{"compound": "InP", "system": "gallium dopant on a phosphorus site, charge 0, spin 1, about C3v symmetry, nucleus: In with 3 P at 2.54 to 2.57 Å and 1 Ga at 2.69 Å, 2.69 Å from the atom with the most spin, mean of 3 alike", "method": "HSE06", "remark": "the ground state is unsure; the isotropic part lacks core polarization", "¹¹⁵In isotropic hyperfine constant [MHz]": 283, "axial hyperfine parameter b for indium-115 (with A∥ = a + 2b) [MHz]": 46.5}
{"compound": "P21/c monoclinic phase of HfO2 with La dopants at 6.25% of cation sites and charge-neutralizing O vacancies at 1.56% of sites", "system": "epitaxially strained to the (111) plane of the polar phase at +3% biaxial strain, in its own lowest-energy orientation, single Hf30La2O63 SQS", "method": "r²SCAN+rVV10", "remark": "not checked against measurements", "energy relative to the polar orthorhombic Pca2_1 film [meV per formula unit]": -37.1}
{"compound": "V_O–S complex near the a-HfO2/a-In2O3 interface", "system": "in the amorphous HfO2, 1.0 Å away from interface 1", "method": "HSE06", "remark": "one site in one model; shallow levels aren't counted; includes a wider rearrangement of the stack; a more oxidized form may be more stable; a charge that is stable in HSE06 wasn't tried in r2SCAN; its depth differs with its charge", "stable charge state q at E_F = E_V (amorphous In2O3) [e]": 6}
{"compound": "interstitial Ca in amorphous Zn2SiO4", "system": "mean of per-cell minimum-energy sites", "method": "DD-PBE0 on r²SCAN geometries", "remark": "not checked against measurements; a learned potential made the glass; a charge between them is left out, as it didn't stay on the guest", "transition level (2+/0) above E_v [eV]": 4.51}
{"compound": "monoclinic HfO2 with a fluorinated (001) face carrying bridging fluorine at an areal density of 7.6 nm⁻²", "system": "surface Hf atom (bonded to 4 O and 2 F, and to O of the adsorbate; 1.0 Å below the adsorbate-free surface's top heavy atom) beside reacted hexafluoroacetylacetone (enol) (split into C5HF6O2 (on Hf) and H (on O)), at a coverage of 0.95/nm²", "method": "PBEsol ΔSCF on r²SCAN+rVV10 geometries", "remark": "its lab check passed, but had no case like this; one of several forms of this termination; the surface is metastable, as it has a lower form; other products may be lower; less sure for a transition metal in a compound", "Hf 4f7/2 core-level shift with respect to the substrate line [eV]": 0.09}
{"compound": "AlN", "system": "rhenium dopant on an aluminum site, total magnetic moment 4 μB for q = 0 and 5 μB for q = -1, metastable configuration at q = 0", "method": "HISS", "remark": "such values missed their lab check", "emission linewidth at 0 K for electron capture by the 0 charge state [eV]": 0.48, "full width at half maximum of the emission band at 0 K for hole capture at charge -1 [eV]": 0.47}
{"compound": "reaction Ir(MeCp)(chd)* + O* → Ir(cyclo[C(CH2)CHCHCHCH])(chd)* + OH* on Ir(211) precovered with 7.7 O per nm²", "system": "1.82 nm² cell, chd: 1,3-cyclohexadiene", "method": "rev-vdW-DF2", "remark": "this method missed its lab check on clean surfaces' barriers; an adsorbate's ring lies on the surface, and has nearly left its metal; an adsorbed state may be short-lived; the barrier may be too low, as DFT didn't follow the whole path", "activation energy relative to the separately adsorbed reactants [eV]": 0.78}
{"compound": "diamond cubic Si", "space_group": "Fd-3m", "system": "Mo on Si's site, charge -1, 1 unpaired electron", "method": "r2SCAN", "remark": "sensitive to a small gap between the defect's levels", "on-site IFC of Mo (softest axis) [eV/Å²]": 14.6, "Mo self-force constant in the principal direction of intermediate stiffness [eV/Å²]": 16.3, "on-site spring constant k_max of molybdenum in the direction of greatest stiffness [eV/Å²]": 16.3}
{"compound": "Si0.5Ge0.5(100)-p(2×2) (clean, asymmetric-dimer model)", "system": "surface Ge atom (bonded to 2 Si and Ge, and to Cl of the adsorbate; 0.5 Å below the adsorbate-free surface's top heavy atom) beside reacted ClF3 (split into Cl (on Ge) and 3 × F (on Si)), at a coverage of 0.82/nm²", "method": "HSE06 ΔSCF on r²SCAN+rVV10 geometries", "remark": "one random arrangement of the alloy; a 3p hole stands in for the 3d one; other products may be lower", "E_B(Ge 3d5/2) (adsorbate-free surface E_vac = 0, calibrated to one experimental line) [eV]": 34.54, "Ge 3d5/2 core-level shift with respect to the substrate line [eV]": 0.61}
{"compound": "one Se atom on free-standing monolayer 1H-WSe2 with two Se vacancies, one in each face and as close as they can be", "method": "HSE06-D3(BJ) on r²SCAN+rVV10 geometries", "remark": "barely checked against measurements", "E_b (most stable site, vs. free atom, positive when bound) [eV]": 5.62, "energy relative to an adatom on the pristine sheet, at its deepest site [eV]": -4.21}
{"compound": "Au", "space_group": "Fm-3m, No. 225", "system": "C interstitial at the (1/2)⟨110⟩ dislocation of 60° character, 1/2⟨110⟩(111) slip system, dislocation line along ⟨110⟩, one defect every 8.7 Å along the dislocation", "method": "r²SCAN on PBEsol geometries", "remark": "this method missed its lab check in other metals", "segregation energy to the dislocation, sign chosen so that positive means attraction [eV]": 0.42}
{"compound": "TiSi2", "space_group": "Cmcm, No. 63", "system": "indium diffusion by exchange with a vacancy, substituting for Si, with an Si vacancy partner, cell setting a < c < b", "method": "r2SCAN", "remark": "not checked against measurements", "E_b(solute–vacancy), with E_b > 0 for attraction [eV]": 0.09}
{"compound": "SbBr3(s)", "system": "Pnma molecular crystal, 4 f.u. per primitive cell", "method": "rev-vdW-DF2", "remark": "this method missed its lab check on differences between like compounds; melting and decomposition are ignored; the crystal's vibrations may need more k-points; this functional's sublimation energies depend on the pseudopotentials", "decadic logarithm of the saturation pressure p_sat in Pa at 25 °C": -0.6, "decadic logarithm of the saturation pressure p_sat in Pa at 50 °C": 0.5, "decadic logarithm of the saturation pressure p_sat in Pa at 100 °C": 2.3, "decadic logarithm of the saturation pressure p_sat in Pa at 150 °C": 3.7, "T_sub(P_vap = 1 Torr) [K]": 367}
{"compound": "SiMe3Cl adsorbed on GaN(10-10), with one OH on each top Ga and one H on each top N", "system": "coverage 1.01 per nm², intact", "method": "rev-vdW-DF2//r²SCAN+rVV10", "remark": "not checked against measurements; at best metastable, as a reacted form is lower in r2SCAN+rVV10", "ΔE_ads (negative means binding) [eV]": -0.43}
{"compound": "clean RuAl(110) surface", "system": "ordered monolayer of the phosphonic acid C12H11O3P (R-PO(OH)2 → RPO3H* + ½ H2, R = biphenyl-4-yl)", "method": "r²SCAN+rVV10 on rev-vdW-DF2 geometries", "remark": "not checked against measurements; r2SCAN+rVV10's magnetism here may be an artefact; a small difference, which magnifies errors", "reaction energy per additional molecule as coverage goes from 3.19 to 3.99 nm⁻² (negative if favourable) [eV]": -2.6}
{"compound": "AlAs (F-43m) at 6.25% Ge occupancy of the Al site (1.4×10²¹ Ge atoms per cm³)", "system": "ordered array of charge-neutral dopants, undoped r2SCAN cell parameters, dopant point group -43m", "method": "r2SCAN", "remark": "not checked against measurements", "mean NN distance d_NN of Ge [Å]": 2.535, "Ge off-center displacement [Å]": 0.00, "net magnetisation per impurity atom [μ_B]": 0.87, "mean nearest-neighbour distance at the substitution site in the pristine host [Å]": 2.459}
{"compound": "GaP", "system": "vacancy on the gallium sublattice, net magnetization 2 μB (q = -1), 1 μB (q = -2)", "method": "HSE06", "remark": "such values missed their lab check", "relaxation energy in charge state -1, from the equilibrium geometry of charge state -2 [eV]": 0.19, "dimensionless Huang–Rhys coupling constant S for the defect relaxing in charge state -1 from its charge -2 geometry": 11, "effective harmonic phonon energy of the q = -1 potential energy curve in the -1/-2 configuration coordinate diagram [meV]": 15, "relaxation energy in charge state -2, from the equilibrium geometry of charge state -1 [eV]": 0.23, "dimensionless Huang–Rhys coupling constant S for the defect relaxing in charge state -2 from its charge -1 geometry": 13, "effective harmonic phonon energy of the q = -2 potential energy curve in the -1/-2 configuration coordinate diagram [meV]": 17}
{"compound": "the gas-phase protolysis Ta(CH3O)Br4 + CH3OH → Ta(CH3O)2Br3 + HBr", "method": "PBE0-D3(BJ)//ωB97X-D3(BJ)", "remark": "the same calculation in ωB97M-V missed its lab check on transition metals' reaction enthalpies", "ΔH of reaction at 298 K [kJ mol⁻¹]": -27.8}
{"compound": "amorphous oxide with a metal composition of In:Ga:Zn = 5:1:6", "system": "In atom (bonded to 5 O at 2.08 to 2.19 Å) (the lower in coupling of 2 such), pristine, quenched model 6", "method": "HSE06 on r²SCAN geometries", "remark": "such values missed their lab check, which had only other elements; a learned potential made the glass", "¹¹⁵In nuclear quadrupole coupling constant (C_Q) [MHz]": 45}
{"compound": "zircon-type HfSiO4", "system": "pair made of a silicon-on-hafnium antisite defect and a silicon-on-hafnium antisite defect, charge +3, spin 3/2, about C1 symmetry, nucleus: O with 1 Si at 1.70 Å and 1 Hf at 2.36 Å, with the most spin", "method": "PBEsol on HSE06 geometries", "isotropic ¹⁷O HFCC [MHz]": -6.78, "anisotropic ¹⁷O hyperfine coupling constant b (A∥ = a + 2b) [MHz]": -29.1, "¹⁷O nuclear quadrupole coupling e²Qq/h [MHz]": -8.95, "site spin magnetisation (Voronoi-cell integration) [electrons]": 0.694}
{"compound": "gas-phase ligand exchange between MoOCl4 and In(CH3)3 to form MoO(CH3)Cl3 and In(CH3)2Cl", "method": "r²SCAN-D4//ωB97X-D3(BJ)", "remark": "not checked against measurements", "ΔH of reaction at 298 K [kJ mol⁻¹]": -67.7}
{"compound": "Nb4N3", "space_group": "I4/mmm, No. 139", "system": "nickel dopant on a nitrogen site, lowest of the nonequivalent sites, elemental-reference or zero-vacancy-energy bounds for the rich limits, equilibrium with other compounds disregarded", "method": "RPBE on r²SCAN geometries", "remark": "not checked against measurements", "defect formation energy of dissolved Ni, Nb-rich chemical potentials, bulk Ni reference [eV]": 2.38, "defect formation energy of dissolved Ni, N-rich chemical potentials, bulk Ni reference [eV]": 4.21}
{"compound": "zinc-blende GaAs", "space_group": "F-43m", "system": "Zn on Ga's site next to a vacancy of As, charge -1, spin 1/2, about Cs symmetry, nucleus: As with 4 Ga at 2.44 to 2.49 Å, 2.49 Å from the atom with the most spin, mean of 2 alike", "method": "DD-PBE0 on HSE06 geometries", "remark": "this charge is never the stable one", "arsenic-75 quadrupolar coupling constant C_Q [MHz]": 26.9, "site spin magnetisation (Voronoi-cell integration) [electrons]": 0.058}
{"compound": "gas-phase protolysis Ru(Me-amd)2(CO)2 + CH3CH(CH3)OH → Ru(CH3CH(CH3)O)(Me-amd)(CO)2 + HMe-amd", "system": "HMe-amd: N,N'-dimethylacetamidine, Me-amd: N,N'-dimethylacetamidinate", "method": "ωB97M-V//ωB97X-D3(BJ)", "Eckart κ(T) for the highest transition state at T = 100 °C": 1, "Eckart κ(T) for the highest transition state at T = 200 °C": 1, "Eckart κ(T) for the highest transition state at T = 300 °C": 1, "Eckart κ(T) for the highest transition state at T = 400 °C": 1}
{"compound": "hexagonal La2O3", "space_group": "P-3m1, No. 164", "system": "pair made of a vacancy on the lanthanum sublattice and a silicon dopant on a lanthanum site, charge -1, spin 1/2, about C1 symmetry, nucleus: La with 7 O at 2.37 to 3.04 Å, 3.04 Å from the atom with the most spin", "method": "HSE06", "remark": "this charge is never the stable one", "site spin magnetisation (Voronoi-cell integration) [electrons]": 0.000, "d-projected spin magnetization within the atom's PAW sphere [electrons]": -0.001}
{"compound": "ZrO2 + 6.25 at.% Tb (cation basis), orthorhombic Pbca, antipolar, with 1.56% of O sites empty to balance the dopant charge", "system": "zero stress, one Zr30Tb2O63 special quasirandom structure (SQS)", "method": "r²SCAN+rVV10", "effective number of nearest neighbors of Tb": 6.4, "average bond distance of Tb to its bonded neighbors [Å]": 2.281, "effective number of nearest neighbors of Zr": 6.7, "average bond distance of Zr to its bonded neighbors [Å]": 2.147, "effective number of nearest neighbors of O": 3.4, "average bond distance of O to its bonded neighbors [Å]": 2.151}
{"compound": "HfZrO4", "space_group": "Pc", "system": "La on Hf's site next to a vacancy of O, polar orthorhombic phase, Hf and Zr in alternate (001) planes, charge -2, spin 1/2, on the O site with 2 Hf and 1 Zr at a mean 2.11 Å, about C1 symmetry, nucleus: Hf with 6 O at 2.06 to 2.27 Å, 3.36 Å from the atom with the most spin", "method": "HSE06", "remark": "hardly checked against measurements for such a metal; the isotropic part lacks core polarization", "smallest-magnitude principal value of the ¹⁷⁷Hf hyperfine tensor [MHz]": -20.0, "principal component of A(¹⁷⁷Hf) with the second-largest magnitude [MHz]": -25.3, "principal component of A(¹⁷⁷Hf) with the largest absolute value [MHz]": -29.0}
{"compound": "amorphous indium gallium oxide with an atomic In:Ga ratio of 1:1", "system": "O atom (bonded to 3 Ga; 1.52 Å from the defect) at an O vacancy (charge +2; the missing O was bonded to 1 In and 2 Ga; nearest metals Ga at 1.7 Å, Ga at 1.8 Å, In at 2.1 Å, Ga at 2.9 Å and Ga at 3.2 Å)", "method": "r2SCAN", "remark": "not checked against measurements; a learned potential made the glass; includes a lasting rearrangement of the glass; without the cell's charged background, about 0.2 eV higher per unit of positive charge; with the core hole its sign may differ", "O 1s XPS binding energy shift (initial-state approximation) referenced to the mean of all O sites in the defect-free film [eV]": 0.61, "initial-state O 1s core-level binding energy shift relative to the same atom in the defect-free structure [eV]": 0.67}
{"compound": "interstitial H in amorphous In-Si-Zn oxide (In:Si:Zn = 3:1:2)", "system": "mean over sites", "method": "HSE06 (relaxed in HSE06) + transition-state theory with r²SCAN prefactors", "remark": "a learned potential made the glass; not checked against measurements; in r2SCAN it would probably ionise first at some sites; a larger cell would probably lower r2SCAN's barrier at some sites", "log10 rate constant (s⁻¹) at 100 °C for transfer of H from metal to oxygen forming OH, lowest-barrier path, charge state -1": 0.4, "log10 rate constant (s⁻¹) at 250 °C for transfer of H from metal to oxygen forming OH, lowest-barrier path, charge state -1": 4.1, "log10 rate constant (s⁻¹) at 400 °C for transfer of H from metal to oxygen forming OH, lowest-barrier path, charge state -1": 6.1}
{"compound": "Ta diffusion along the coincidence interface of Mo(110) with β-Si3N4(0001)", "system": "matched at 15:2 surface cells, rotated by 19.5°, Si3N4 strained by 3.6% and 1.5%", "method": "RPBE", "remark": "the same calculation in r2SCAN missed its lab check; an idealized interface", "ΔE_seg (reference: most stable solute site in bulk Mo, negative = segregation favored) [eV]": -0.36}
{"compound": "amorphous InGaZnO4 with a surface OH density of 6.9 nm⁻²", "system": "band of the O-H stretch of hydrogen-bonded OH bonded to Ga and In (one mode per cell) at the reacting site before the step O-H* + O-SiH2(NHtBu)* → (O)2SiH2* + tBuNH2 (earlier: SiH2(NHtBu)2 binds at O-H and loses NHtBu as tBuNH2), 1.2 nm² supercell", "method": "r²SCAN+rVV10", "remark": "one small patch, and a learned potential made the glass", "average length of the stretching bonds [Å]": 0.991, "Cartesian interatomic force constant along the bond [eV/Å²]": 36.2, "H···N H-bond distance [Å]": 1.88}
{"compound": "quartz (SiO2)", "space_group": "P3221, No. 154", "system": "pair made of a vacancy on the oxygen sublattice and a magnesium dopant on a silicon site, total magnetic moment 0 μB for q = 0 and 1 μB for q = -1, metastable configuration at q = -1", "method": "HISS", "remark": "one vibration describes it poorly; from an extrapolated curve; such barriers missed their lab check, and real ones can be far lower", "classical barrier to electron trapping by the defect in charge state 0, from configuration-coordinate curves [eV]": 0.25, "Marcus-theory energy barrier to electron capture, initial charge 0 [eV]": 0.06}